With PBEsol, we obtain for PtK2S2 (Cmc21) a static dielectric constant ε0 of 9.1. Calculations on Cs2HgGeS4 (C2) (on the lattice of Cs2HgSnS4) with PBEsol yield a static dielectric constant ε0 of 13.5. Calculations on Tl2Ti2O7 (C2/m) with r²SCAN yield a static dielectric constant ε0 of 16.9. Calculations on Mg3N2 (magnesium nitride) (R-3c) with r2SCAN+D4 yield a static dielectric constant ε0 of 11.7. With r²SCAN, we obtain for SnSrAg2Cl6 (R3) a static dielectric constant ε0 of 13.0. With PBEsol, we obtain for Co2NbTaSi2 (P-4m2) ((001) biaxial strain, ε∥ = +1.5%, ε⊥ = 0) (remark: doubtful) a static dielectric constant ε0 of 32.2. With r²SCAN, we obtain for PbCd2Se2S2 (Fmm2) (remark: doubtful) a static dielectric constant ε0 of 11.3. Calculations on RbTaF6 (rubidium hexafluorotantalate) (Fm-3m) (+3% [111] uniaxial strain) with r²SCAN yield a static dielectric constant ε0 of 3.4. Calculations on Cs4HFBr2 (P2/m) with PBEsol yield a static dielectric constant ε0 of 8.4. Calculations on ThMg2S4 (Cmmm) with PBEsol yield a static dielectric constant ε0 of 19.7. Calculations on MgHfO3 (R3c) with r²SCAN yield a static dielectric constant ε0 of 16.2. With N12, we obtain for ZnHgMg2Te4 (Pmm2) (remark: doubtful) a static dielectric constant ε0 of 11.9. Calculations on ZnBr3 (C2) with GAM yield a static dielectric constant ε0 of 8.1. Calculations on Zn2CdBeS4 (R3m) (biaxially strained by +1.5% in the (0001) plane) with PBEsol yield a static dielectric constant ε0 of 9.4. Calculations on SrCa4CdSe6 (C2/m) with r²SCAN yield a static dielectric constant ε0 of 15.6. With r²SCAN, we obtain for LaRa2SbO6 (R-3) (-0.75% [11-20] uniaxial strain) a static dielectric constant ε0 of 23.7. Calculations on Li2ZnGeS4 (I-42m) with r²SCAN yield a static dielectric constant ε0 of 7.4. Calculations on GaAl3P3As (Pmm2) with r²SCAN yield a static dielectric constant ε0 of 10.2. With PBEsol, we obtain for Cd2Mg4TeSe5 (P1) a static dielectric constant ε0 of 8.5. Calculations on CaHOF (R3m) (+1.6% biaxial strain in the (0001) plane, other dimensions held) with r2SCAN+D4 yield a static dielectric constant ε0 of 5.3. Calculations on LaLuO3 (lanthanum lutetium oxide) (P-6m2) with r²SCAN yield a static dielectric constant ε0 of 13.6. In experiments on LaLuO3 (perovskite, Pnma), the static permittivity is 22 (single crystal). Calculations on Zn2BaO3 (Immm) with PBEsol yield a static dielectric constant ε0 of 26.7. With PBEsol, we obtain for NbAg3S2TeSe (Cm) ((001) biaxial strain, ε∥ = +2%, ε⊥ = 0) a static dielectric constant ε0 of 6.4. Calculations on titanium dioxide(B) (C2/m) (+0.5% [001] uniaxial strain) with PBEsol yield a static dielectric constant ε0 of 31.5. When unstrained TiO2 (rutile, P42/mnm) is measured, the static permittivity is 173 (single crystal, along the principal crystal axis).